Computed values

Q: What does HSE06@PBE give for a (110)-oriented slab of InP (about 8 Å thick)?
A: The electron affinity is 3.68 eV.

Q: What does LDA give for a (10-10) slab of HfTi2CN2 (P-3m1) (5.3 Å film)?
A: The mean distance to the nearest neighbour is 1.948 Å, the distance between the film's outermost nuclei is 4.073 Å and the shortest distance between two atoms is 1.921 Å.

Task: estimate the rev-vdW-DF2 result for a (001) slab of Ti4ZnAs4Se (I4/mmm) (10.1 Å film).
Answer: density of states within about 0.2 eV of the Fermi level 0.737 states/eV per atom

Q: What does RPBE give for a neutral zirconium vacancy (V_Zr) in TiZrO4 (I-4m2) (under +1.6% of biaxial strain in the (001) plane, 30-atom cell, from the pure elements) (remark: doubtful: it includes the strain energy of another functional's geometry)?
A: The formation energy is 14.94 eV.

Task: estimate the PBE result for a (010) slab of Ti7ZrN4 (Amm2) (3.5 Å film).
Answer: mean distance to the nearest neighbour 2.030 Å, distance between the film's outermost nuclei 2.583 Å and shortest distance between two atoms 1.997 Å

Task: estimate the PBEsol result for Zn2PdTi (P4/mmm).
Answer: density of states within about 0.2 eV of the Fermi level 0.803 states/eV per atom and mean Fermi velocity 3.439 10⁵ m/s

Q: What does PET-MAD-S 1.6+D3(BJ) (machine-learned potential) give for Li3Na3Cl4I2 (P2/m)?
A: The shear modulus (Hill average) is 15.85 GPa and the Young's modulus (Hill average) is 40.16 GPa.

Q: What does PBEsol give for TiSiO4 (Pmc21)?
A: The theoretical smallest direct gap is 3.731 eV.

Task: estimate the PBE+D3(BJ) result for copper-site cadmium (Cd_Cu) in CuSnO2 (P4mm) (1 in 8) (remark: doubtful).
Answer: density of states within about 0.4 eV of the Fermi level 0.334 states/eV per atom

Task: estimate the PBE result for neutral lithium at an interstitial site (Li_i) in Ti3SrBa2O9 (P4mm) (30-atom cell, from the pure elements) (remark: doubtful: it includes the strain energy of another functional's geometry).
Answer: formation energy 1.27 eV

Task: estimate the PBEsol result for MoSi3C4 (P-43m) (remark: not the ground state; doubtful: it includes the strain energy of another functional's geometry).
Answer: energy of mixing from SiC and MoC in the F-43m structure 307.7 meV/atom

Task: estimate the MACE-MPA-0 (machine-learned potential) result for Ir3RuO8 (C2/m).
Answer: formation energy -1.00 eV per atom

Task: estimate the PBE result for CuP2 (P2_1/c).
Answer: theoretical smallest direct gap 0.859 eV

Task: estimate the MACE-MPA-0 (machine-learned potential) result for silicon-site nickel (Ni_Si) (site 1 of 5) in W4GeSi7 (Amm2) (1 in 21).
Answer: substitution energy 0.77 eV

Task: estimate the PBEsol result for a neutral copper vacancy (V_Cu) (6-fold site) in Cu8PdMg3 (P-4m2) (24-atom cell, from the pure elements).
Answer: formation energy 1.17 eV

Q: What does PBE give for a (001) slab of β-FeB (Pnma) (8.0 Å film)?
A: The surface energy is 2.78 J/m².